First-principles data

ωB97X-D3(BJ) predicts that gas-phase ligand exchange between TaF5 and In(CH3)3 to form Ta(CH3)F4 and In(CH3)2F has a d(Ta–C) of the new bond in the first product of 2.12 angstrom, a Mayer's bond order for the new tantalum-carbon bond in the first-listed product of 1.10, a net atomic charge of Ta in the first product by Hirshfeld partitioning of 0.94 e, a r(In–F) for the bond formed in the second product of 1.98 angstrom, a BO_Mayer(In–F) of the new bond in product 2 of 0.78 and a Hirshfeld atomic charge of In in the second reaction product of 0.68 e.
ωB97X-D3(BJ) predicts that the transition state of the gas-phase protolysis TaCp(CO)4 + CH3OH → Ta(CH3O)(CO)4 + CpH (singlet pathway) has a breaking Ta–C bond length of 2.58 angstrom, a Mayer bond order of the breaking Ta–C bond of 0.88, a breaking H–O bond length of 1.31 angstrom, a Mayer bond order of the breaking H–O bond of 0.31, a forming Ta–O bond length of 2.07 angstrom and a forming-bond Ta-O Mayer BO of 0.59.